Calculated properties

Within r²SCAN, Nb2N [Pnnm] is found to have a magnetic moment per atom of 0.00 μB per atom.